Calculated properties

According to r²SCAN+rVV10, the band of the Si-O stretch of OH bonded to Hf and Si (one mode per cell) at the reacting site after the step O-H* + Hf(NEtMe)4 → O-Hf(NEtMe)3* + HNEtMe on alpha-cristobalite SiO2 (101) surface carrying 4.9 × 10¹⁴ single silanols/cm² (cell area 1.6 nm²) (remark: the product may have lower forms) has a mean length of the stretching bonds of 1.649 Å, a Cartesian force constant between the bond's two atoms (along the bond) of 22.5 eV/Å² and a share of the named motion in the band of 80 %.